First-principles data

Compound	Symmetry	System	Method	Result	experiment
NdVO3	P21/m	-	r2SCAN+U	interstitial lithium storage capacity 54 mAh/g	-
Se2 Te1	C2	-	diffusion Monte Carlo on cohesion (with LDA's fixed nodes)	DMC cohesive energy 2.42 eV/atom	-
chalcopyrite magnesium germanium diphosphide	-	-	GW (G0W0 from HSE06)	computed E_gap 2.5 eV	MgGeP2 (sphalerite, F-43m): band gap = 2.0 eV
MgMo2O5	Cmcm	-	r2SCAN	density 4.96 g cm⁻³; energy relative to the most stable decomposition products 225 meV atom⁻¹; E_coh 5.54 eV/atom	-
Ca2 O4 Zr1	Pbam	-	r2SCAN+rVV10	computed E_gap 4.3 eV	-
Mo4 O11 Sr4	P4/mmm	-	r2SCAN	computed E_gap 0.0 eV	-
In3 Rh2 Ti3	P-62m	-	r2SCAN	density 8.19 g cm⁻³; energy relative to the most stable decomposition products -5 meV atom⁻¹; E_coh 4.57 eV/atom; total DOS at the Fermi energy 0.40 per eV per atom	-
As4 Sc8 Se3	C2/m	(20-1) surface	r2SCAN	surface energy 0.7 J/m^2	-